- Ga2B5N6P [No. 160]: GFN1-xTB (tight binding) calculated smallest direct gap 0.708 eV
- NbVO5 [No. 129]: r²SCAN calculated smallest direct gap 2.066 eV
- C6H14O5 [No. 5], at 1.5 gigapascals: LDA calculated smallest direct gap 5.935 eV
- CdAl4As2P2S [No. 6]: r²SCAN calculated smallest direct gap 1.952 eV
- GeSi5C6 [P-4m2]: GFN1-xTB (tight binding) calculated smallest direct gap 2.150 eV
- AlSbSe [No. 11]: RS-DDH calculated smallest direct gap 2.180 eV
- Cd6S2SeTe3 [No. 156], uniaxial strain ∥ [0001]: +2%: HSE06 calculated smallest direct gap 0.866 eV, energy relative to the unstrained cell 2.135 meV/atom, uniaxial stress, positive in tension 1.224 GPa
- Mg2ZrTiO6 [No. 123]: AM05+U calculated smallest direct gap 1.015 eV